First-principles data

monoclinic Bi$_2$In$_3$O$_8$ (Pm) / r²SCAN / volume 15 Å³/atom
hexagonal RbMo3Te3 (#176) / r²SCAN / B$_0$ 29 GPa
trigonal Ni$_5$Al$_6$ (P$\bar{3}$m1) / r²SCAN / spin polarization P of the electric current (P < 0 for minority spin) 0.00 % / min. plasma freq. over all directions 4.36 eV / largest plasma energy ħω_p along any direction 5.64 eV / bulk resistivity times mean free path, ρ$_{0λ}$ 10.9 10⁻¹⁶ Ω m² / ρλ along the best axis 9.8 10⁻¹⁶ Ω m² / highest ρλ among the transport axes 13.8 10⁻¹⁶ Ω m²
monoclinic La$_2$NiZn (P2$_1$/m) / r²SCAN / magnetization M 0.0 Bohr magnetons per atom
monoclinic Na$_3$Ti$_2$Si$_2$O$_8$(PO$_4$) (Cc) / HSE06 / calculated bandgap 4.7 eV
triclinic V$_2$Mo$_{13}$ (P$\bar{1}$), (0 1 0) face / r²SCAN / surface energy per unit area 3.4 J/m^2
NaY18Cu5Si6S42 (R3), (01-12) surface / r²SCAN (remark: perhaps lowered by a distortion) / surface energy per unit area 0.8 J/m^2
orthorhombic KCu$_2$NbSe$_4$ (Ama2) / HSE06 / calculated smallest valence-to-conduction band separation at the same k-point 2.29 eV / calculated band gap with SOC 2.26 eV
Ti8C3N2 (C2/m), interstitial H / r²SCAN / binding energy of a single interstitial H atom 0.76 eV / relaxation volume of one H interstitial -0.6 Å³ / H-induced change in net cell magnetic moment (one atom added) 0.00 μB
tetragonal Rb$_4$TlSbCl$_{12}$ (P4/mmm) / r²SCAN+rVV10 / volume 28 Å³/atom
orthorhombic Ni$_7$Ge$_4$ (Imm2), (0 2 1) face, NM calculation / r²SCAN / surface energy per unit area 1.6 J/m^2
Mn2V3O8 (C2/m) / r²SCAN+U / shear elastic modulus 48 GPa / Young's modulus of elasticity 131 GPa
Heusler Ni$_2$TiSn / r²SCAN+rVV10, harmonic / r2SCAN-calculated lowest optical vibrational frequency at Γ (minus sign for imaginary modes) 118 cm⁻¹ / highest zone-centre mode frequency from r²SCAN, neglecting LO–TO splitting 226 cm⁻¹ / lowest wavenumber of the cell-doubling phonons calculated with r2SCAN (negative if imaginary) -14 cm⁻¹ / softest unstable phonon frequency calculated with the r2SCAN functional (negative, or 0 if there is none) -14 cm⁻¹ / upper limit of the r2SCAN phonon spectrum 257 cm⁻¹
hexagonal YMgPd (P$\bar{6}$2m) / r²SCAN / shear elastic modulus 18 GPa / Young's modulus of elasticity 51 GPa
half-Heusler YNiBi (F$\bar{4}$3m), (2 1 0) face, NM calculation / r²SCAN+rVV10 / surface energy per unit area 1.5 J/m^2
orthorhombic GdZn$_3$ (Pnma) / r²SCAN / largest atomic magnetic moment 7.17 μB / net magnetization 1.19 T / abs((N_↑ − N_↓)/(N_↑ + N_↓)) at E$_F$ 34 % / energy of the lowest non-ferromagnetic order relative to the ferromagnetic state 5 meV per magnetic atom
orthorhombic CZGS / r²SCAN / high-frequency dielectric constant ε$_∞$ (r2SCAN) 7.71 [experiment: Cu2ZnGeS4 (phase not stated): electronic permittivity = 6.3 (Sellmeier extrapolation to infinite wavelength, spectroscopic ellipsometry)]
cubic Y$_3$InO$_6$ (Ia$\bar{3}$) / r²SCAN+rVV10 / volume 14 Å³/atom
monoclinic Mg$_3$Ru$_2$O$_7$ (C2/m) / r²SCAN / volume 12 Å³/atom
MgGa2GeN4 (I-42m) / G₀W₀@r²SCAN (with r²SCAN's spin-orbit coupling added) / calculated spin-orbit-corrected G0W0 minimum direct gap 3.79 eV / calculated energy difference between the lowest direct and fundamental quasiparticle gaps (G₀W₀ including spin–orbit coupling) 0.00 eV
tetragonal Al$_4$C$_2$SeS (I$\bar{4}$), bismuth substitutional on selenium / the study of a defect (r²SCAN, against HSE06's band edges) / defect formation energy at mid-gap under the most favorable growth conditions 3.00 eV
cubic CaMo$_2$O$_4$ (Fd$\bar{3}$m), (1 0 0) face / r²SCAN+U / surface energy per unit area 1.3 J/m^2
α-Na$_2$PtO$_3$ / r²SCAN / E$_f$ -1.3 eV/atom
cubic GaAl$_3$P$_4$ (P$\bar{4}$3m) / HSE06 / magnetization M 0.0 Bohr magnetons per atom
tilasite (CaMg(AsO$_4$)F) / r²SCAN+rVV10 / magnetization M 0.0 Bohr magnetons per atom
SrCaAu2 (Pmma) / r²SCAN / volume 27 Å³/atom
rhombohedral Y$_3$Sc$_2$Zr$_3$N$_8$ (R$\bar{3}$m) / r²SCAN / shear elastic modulus 159 GPa / Young's modulus of elasticity 382 GPa
rhombohedral calcium yttrium aluminate (CaYAlO$_4$) (R3m), (11$\bar{2}$0) face / r²SCAN / surface energy per unit area 0.7 J/m^2
Rb2ZrTe3 (P21/c) / r²SCAN / shear elastic modulus 5 GPa / Young's modulus of elasticity 14 GPa
rhombohedral NiCu$_6$ (R$\bar{3}$m), (10$\bar{1}$7) face / r²SCAN (remark: on (10−17), next to Ni) / dissociation barrier of adsorbed H$_2$ (r2SCAN) 0.07 eV / E$_{TS}$ for H$_2$ dissociation in r2SCAN -0.49 eV
orthorhombic Cu$_3$NbO$_4$ (Pnma) / r²SCAN / magnetization M 0.0 Bohr magnetons per atom
orthorhombic Bi$_2$TeO$_6$ (Cmce) / HSE06 / calculated smallest valence-to-conduction band separation at the same k-point 2.94 eV / calculated band gap with SOC 2.89 eV